Computed values

| Formula | Symmetry | Case | Theory | Result |
|---|---|---|---|---|
| Sr2P2S6 | R-3 | - | HSE06 hybrid DFT | calculated least direct gap 4.25 eV |
| ordered Ga0.5Al0.5Sb | P-4m2 | - | HSEsol | volume 28.4 Å³ per atom |
| Na3MoN3 | Cc | - | HSE06 hybrid DFT | formation energy -0.38 eV per atom |
| tetragonal NbRu | - | - | r2SCAN meta-GGA | shear modulus 59 GPa; Young's modulus 164 GPa |
| NbTcAl | P4/nmm | - | isotropic Eliashberg theory in r²SCAN | superconducting temperature by isotropic Eliashberg theory 0.0 K |
| Zr2RuGa3 | P6_3/mmc | - | r2SCAN meta-GGA | largest atomic moment 0.24 μB; magnetisation 0.09 T; size of the spin polarisation at Fermi level 53 %; lead of parallel spins over the best other order 8 meV per magnetic atom |
| Mg8Ru | I4/mmm | - | r2SCAN meta-GGA | resistivity at 300 K of a square wire 8 nm wide in r2SCAN, with any correction for spin-orbit coupling 21.7 μΩ cm; Drude lifetime of the electrons at 300 K in r2SCAN, with any correction for spin-orbit coupling 21.1 fs; phonon-limited resistivity at 77 K by Ziman's formula in r2SCAN, with any correction for spin-orbit coupling 2.33 μΩ cm; plasma energy in r2SCAN, with any correction for spin-orbit coupling 4.06 eV; rise of the phonon-limited resistivity with temperature at 300 K in r2SCAN, with any correction for spin-orbit coupling 0.365 % per K; ratio of the highest to the lowest resistivity by direction 1.43 |
| Zn3BeS4 | R3m | temperature: 600, carriers: electrons, doping: 19 | r²SCAN's bands with HSE06's correction to the gap (with spin-orbit coupling) | calculated band gap with spin-orbit coupling 3.86 eV |